Computed values

| formula | space group | case | functional | remark | WF [eV] |
|---|---|---|---|---|---|
| Sc3SnO | P4/mbm | (100) surface, 9.2 Å film | optB88-vdW | - | 2.05 |
| Pd2Au3Sn2 | C2/m | (010) surface, 7.0 Å film | HSE06 | - | 4.34 |
| Sc4Cu2ZnAl(11-20) surface | #166 | film thickness 9.3 Å | r²SCAN+rVV10 | - | 3.76 |
| BaPtGa3(1 0 0) surface | #107 | film thickness 8.9 Å | optB88-vdW | - | 3.70 |
| Hf3Pt2NiAl3(10-10) surface | #189 | film thickness 6.1 Å | LDA | - | 3.81 |
| TiTe | #129 | 2D sheet, 1-layer-thick film | r2SCAN | - | 3.80 |
| Sc5Ru4Rh | P4/mmm | (110) surface, 9.0 Å film | HISS | - | 3.95 |
| LaAg3Al(1 0 0) surface | #107 | film thickness 6.4 Å | HSE06 | - | 3.36 |
| ScZrSnC(11-20) surface | #187 | film thickness 8.3 Å | HSE06 | - | 3.35 |
| AuSn4Sb | C2/c | (010) surface, 8.7 Å film | r2SCAN | - | 4.65 |
| Au3Ag6In2 | - | (001) surface slab, ~10 Å thick, indexed on the ordered crystal's axes | LDA | - | 4.75 |
| Co2Pt2Cu(0 1 0) surface | #44 | film thickness 5.4 Å | HISS | - | 4.88 |
| Pd2Au2Ag3(0 0 1) surface | #12 | film thickness 12.5 Å | r2SCAN | - | 4.34 |
| L12 FePd3(3 1 1) surface | - | film thickness 4.6 Å | HSE06 | doubtful: the cells may be in different spin or electronic states, so their differences needn't come from the stated change | 4.70 |
| MgMnGe | - | (100) surface slab, approximately 8 Å thick, with In on the outermost Mg sites | r2SCAN | - | 4.59 |
| VP(1 1 0) surface | #109 | film thickness 13.3 Å | r²SCAN+rVV10 | - | 4.26 |